Task: estimate the HSE result for Ca on the C site (Ca_C) in 4H-SiC (site 2b, first coordination shell 4 × Si, average site–Si distance 1.88 Å).
Answer: closest calcium–silicon distance, charge state +4 2.41 Å, calcium displacement from the lattice site in the +4 charge state 1.09 Å, closest calcium–silicon distance, charge state +3 2.41 Å, calcium displacement from the lattice site in the +3 charge state 0.99 Å, closest calcium–silicon distance, charge state +2 2.39 Å and calcium displacement from the lattice site in the +2 charge state 1.00 Å

Q: What does DD-RSH-CAM give for a substitutional Ca atom (Ca_Si) in diamond cubic Si in Fd-3m, no. 227?
A: The closest calcium–silicon distance, charge state +1 is 2.74 Å, the calcium displacement from the lattice site in the +1 charge state is 1.13 Å, the closest calcium–silicon distance, charge state 0 is 2.74 Å, the calcium displacement from the lattice site in the 0 charge state is 1.18 Å, the closest calcium–silicon distance, charge state -1 is 2.75 Å and the calcium displacement from the lattice site in the -1 charge state is 1.10 Å.

Task: estimate the HSE result for Ca on Ge's site in zinc-blende GeSi in F-43m.
Answer: closest calcium–silicon distance, charge state 0 2.74 Å, calcium displacement from the lattice site in the 0 charge state 1.22 Å, closest calcium–silicon distance, charge state -1 2.75 Å, calcium displacement from the lattice site in the -1 charge state 1.16 Å, closest calcium–silicon distance, charge state -2 2.77 Å and calcium displacement from the lattice site in the -2 charge state 1.14 Å